Calculated properties

(V_O + N) near the interface of β-Ga<sub>2</sub>O<sub>3</sub>(-201) with overlying amorphous Al<sub>2</sub>O<sub>3</sub>, depth in a-Al<sub>2</sub>O<sub>3</sub> = 1.1 Å, relative to interface 1 | TASK (remark: one site in one model; the same calculation in HSE06 missed its lab check) | ε(0/-1) above the β-Ga<sub>2</sub>O<sub>3</sub> valence band maximum: 2.36 eV